First-principles data

* MnFeAs in P-62m: DFT (LDA) (remark: doubtful: it includes the strain energy of another functional's geometry) energy of formation -0.1 eV per atom
* CoTiGe in P31m: PET-OMat-S (machine-learned potential) energy of formation -0.6 eV per atom
* Al2NP in P3m1: BLYP energy of formation -0.9 eV per atom
* MoGeSi in I4mm: DFT-r2SCAN (remark: doubtful: it includes the strain energy of another functional's geometry) energy of formation -0.3 eV per atom
* BN in P-6m2, sheet, 1 layer: r²SCAN+rVV10 energy of formation -1.4 eV per atom
* PdNiSi2 in Pmn21: PET-OMat-S (machine-learned potential) energy of formation -0.5 eV per atom
* Cd12S10TeSe in P1: BLYP+D3 energy of formation -0.8 eV per atom
* Ir2PdNiSi2Ge2 in Pm: DFT (LDA) energy of formation -0.5 eV per atom